When a neutral H-site vacancy (V_H) in tetragonal K3PtH5 (P4/mbm) (H-rich growth, Wyckoff site 2b at x = 0, y = 0, z = 0.5) is calculated with r²SCAN, the unrelaxed formation energy is 1.20 eV and the change of net moment is 1 μB.

We ran r2SCAN+rVV10 on a neutral Sb-site vacancy (V_Sb) in triclinic ordered Sb2Se0.75S2.25 (P-1) (Sb-rich chemical potentials, position 2i, (x, y, z) = (0.11, 0.33, 0.97)) and found that its unrelaxed formation energy is 3.73 eV and its change of net moment is 1 μB.

When a neutral Zn-site vacancy (V_Zn) in tetragonal Mg2Rh5ZnB2 (P4/mbm) (Zn-rich) is calculated with r²SCAN, the unrelaxed formation energy is 2.67 eV and the change of net moment is 0.0 μB.

When a neutral Mg vacancy in AgMg2AlTe4 (I-42m) (Mg-rich) is calculated with r2SCAN+rVV10, the unrelaxed formation energy is 4.09 eV and the change of net moment is 2 μB.

We ran r²SCAN on a neutral Ta-site vacancy (V_Ta) in trirutile-type magnesium ditantalate (Ta-rich) and found that its unrelaxed formation energy is 20.12 eV and its change of net moment is 1 μB.

We ran r²SCAN on a neutral O vacancy in monoclinic WO3 (P21/c) (site 4e at 0.21 0.01 1.0, O-rich) and found that its unrelaxed formation energy is 6.03 eV and its change of net moment is 0.0 μB.

We ran r2SCAN+rVV10 on a neutral S-site vacancy (V_S) in stibnite antimony(III) sulfide (Pnma) (Wyckoff position 4c at (0.05, 0.25, 0.62), S-rich limit) and found that its unrelaxed formation energy is 2.06 eV and its change of net moment is 0.0 μB.

When a neutral Si-site vacancy (V_Si) in hexagonal Sc2Fe3Si (P6_3/mmc) (Si-rich) is calculated with r²SCAN, the unrelaxed formation energy is 4.16 eV and the change of net moment is 0.0 μB.

When a neutral Ru-site vacancy (V_Ru) in cubic Zr6Ru7Ga16 (Fm-3m) (Wyckoff position 4a at (0, 0, 0), Ru-rich limit) is calculated with r²SCAN, the unrelaxed formation energy is 1.23 eV and the change of net moment is 0.0 μB.

When a neutral S-site vacancy (V_S) in K2NiF4-type Ba2ZrS4 (4e site (0, 0, 0.16), under S-rich conditions) is calculated with r2SCAN+rVV10, the unrelaxed formation energy is 3.42 eV and the change of net moment is 0.0 μB.

When a neutral Zn-site vacancy (V_Zn) in hexagonal Zn4InGaO7 (P6_3/mmc) (4e site (0, 0, 0.17), under Zn-rich conditions) is calculated with r²SCAN, the unrelaxed formation energy is 6.88 eV.

We ran r²SCAN on a neutral Bi-site vacancy (V_Bi) in monoclinic Ca8Ag2Bi (C2/m) (Bi-rich) (remark: Another defect let the crystal relax to a form that is 14 meV per atom lower, so the crystal is unstable at 0 K, and these numbers are for the undistorted form) and found that its unrelaxed formation energy is 3.03 eV and its change of net moment is 0.0 μB.